According to GGA-PBE, Ga substituting for Si (5-fold site) in CaIrSi3 (space group I4mm) (1 in 15) has a mean density of states in a window of roughly ±0.4 eV centred on EF of 0.368 states/eV per atom.
According to HSE06@PBE, tetragonal AgO4I (space group I-42m) has a computed bandgap energy of 2.1 eV. When AgO4I (I41/a) is measured, the band gap is 1.69 eV (direct).
At the GGA-PBE level, the trigonal Sn2CGe(11-20) surface (space group P3m1) (7.9 Å thick film) shows a mean nearest-neighbor separation of 2.294 Å, a film thickness (nucleus to nucleus) of 7.483 Å and a separation of the closest pair of atoms of 2.111 Å.
At the GGA-PBEsol level, a neutral vacant C site (Va_C) in trigonal Nb2CN (space group P-3m1) (36-atom supercell at +2% (0001) epitaxial strain) shows an average outward displacement of the defect's nearest neighbors of 0.043 Å and a maximum host-atom displacement Δr_max of 0.101 Å.
According to GGA-PBEsol, orthorhombic Ti3MoCN3 (space group Amm2) has a mean density of states in a window of roughly ±0.4 eV centred on EF of 0.358 states/eV per atom.
At the PBE+D3(BJ) level, a sheet of 1T-HfSe2 (space group P-3m1) (1 layer) shows a mean nearest-neighbor separation of 2.672 Å, a geometric thickness (center to center of the outermost atoms) of 3.161 Å and an a of 3.732 Å.
At the GGA-PBE level, the orthorhombic Si3CGe2(100) surface (space group Imm2) (5.4 Å thick film) shows a mean density of states in a window of roughly ±0.2 eV centred on EF of 0.391 states/eV per atom.
At the PBE+D3(BJ) level, substitutional As on the O site (As_O) in trigonal HfO2 (space group P-3m1) (substituted fraction x = 1/18) shows an a of 3.258 Å, a lattice constant c of 4.927 Å, an average distance from the dopant site to its 3 nearest neighbors of 2.731 Å and an atomic volume change ΔΩ/Ω0 of 8.355 %.